Calculated properties

Compound & Space group & System & Theory & Remark & Result \\
\hline
Tl2CdZnF6 & P4/mmm & at 4 GPa & LDA & - & cell volume per atom 14.1 Å³/atom \\
Ni2 Si2 Ta1 & I4/mmm & - & RPA@r2SCAN & - & formation energy -0.42 eV/atom \\
Mg1 O3 V1 & Cmcm & - & revTPSS & - & net magnetization 0.20 μB/atom \\
Al4 As1 In1 P4 & R3m & - & PET-MAD-S 1.6+D3(BJ) (machine-learned potential) & - & lowest q = 0 optical phonon frequency ν_opt (minus sign if imaginary) 49.55 cm-1; lattice thermal conductivity (κxx + κyy + κzz)/3 at room temperature 36.52 W/m-K; κph(300 K) perpendicular to the c axis 46.76 W/m-K; c-axis lattice thermal conductivity at room temperature 16.04 W/m-K; κl,avg (300 K, no isotope scattering) 36.57 W/m-K \\
I6 Na2 Pb1 Sr1 & R3 & - & SCAN & - & calculated band-gap energy 3.64 eV \\
Cu1 Rh1 Si2 Ti1 & I4̄m2 & - & r2SCAN & - & e-ph resistivity at room temperature (I ∥ ab) 44.32 μΩ·cm; phonon-limited resistivity along the c axis at room temperature 38.96 μΩ·cm; EPC constant λ 0.367; electronic mean free path ℓ at room temperature 5.512 nm \\
Cd3N2 & R-3c & - & SevenNet-0 (machine-learned potential) & - & GH 27.78 GPa; modulus of elasticity (Hill average) 76.54 GPa; c11 142.7 GPa; c12 81.65 GPa; c13 86.90 GPa; c33 142.5 GPa \\
ordered Hg₀.₅Zn₀.₅Te & I4̄2d & at 3 GPa & PBEsol & without LO-TO splitting & top zone-centre optical mode 205 cm-1 \\
As2 In6 N3 P1 & P31m & - & r2SCAN & - & lowest q = 0 optical phonon frequency ν_opt (minus sign if imaginary) 54.57 cm-1 \\
Au1 Cs1 K1 P1 & P2₁/m & at 2 GPa & r2SCAN & - & cell volume per atom 29.4 Å³/atom \\
Mg2BN2I & C2/c & - & r2SCAN & without LO-TO splitting & top zone-centre optical mode 1720 cm-1 \\
Ba2 Lu2 O5 & P4/mmm & - & SCAN+rVV10 & - & cell volume per atom 16.9 Å³/atom \\
Ge2 O8 Sc1 Ta1 & I4̄ & - & PBEsol & - & formation energy -2.47 eV/atom \\
Ba3 Nb2 O9 Sr1 & P3̄m1 & -3% biaxial strain in the (10-10) plane & HSE06 & - & c-axis length 7.461 Å; density 6.099 g cm⁻³; average nearest-neighbour interatomic distance 2.149 Å; distance from oxygen to the closest atom in its first coordination shell 1.872 Å; longest O–neighbour distance in the first coordination sphere 2.146 Å; out-of-plane strain normal to (101̄0) 2.350 % \\
SnPb4Se4Te & R3m & - & r2SCAN+rVV10 & doubtful & direction-averaged hole mass mh (harmonic mean) 0.106 m₀ \\
B1 Nb1 Se1 & R3̄m & -0.75% uniaxial strain along [1-100] & r2SCAN+D3(BJ) & without LO-TO splitting & top zone-centre optical mode 691 cm-1 \\